Calculated properties

Within PBE0-D3(BJ) on r²SCAN+rVV10 geometries, one CO molecule in amorphous SiOCN with 11% H (modelled as Si40O40N18C10H14) (at one cell's lowest site, centred 3.09 Å from the nearest atom of the undisturbed glass, closest contact C to H 2.60 Å) (remark: not checked against measurements; the glass is a bond-switching model; for the intact gas, which may also react with the glass) is found to have an insertion energy (from the gas phase, negative when bound) of -0.32 eV.
One HCl molecule in amorphous porous organosilicate (SiCOH) with a 2:3 molar ratio of methyl groups to silicon (Si27C18O45H54 structural model) (energetically preferred site in one glass model, centered 2.9 Å from the nearest atom of the unperturbed network, closest approach H–O at 1.89 Å) was studied in rev-vdW-DF2 on r²SCAN+rVV10 geometries (remark: not checked against measurements; the glass is a bond-switching model), where its insertion energy (from the gas phase, negative when bound) equals -0.37 eV.
Al on Ir's site in Ir (space group Fm-3m) was studied in optB86b-vdW on r²SCAN geometries (remark: not checked against measurements), where its impurity formation energy of Al with μ_Al = E_bulk(Al) equals -1.55 eV.
Within r²SCAN, platinum at the silicon position in hexagonal Ti5Si3 (space group P63/mcm, #193) (remark: not checked against measurements; a lower electronic state may exist) is found to have a heat of solution of platinum (references: bulk Pt and bulk Si) of 0.45 eV.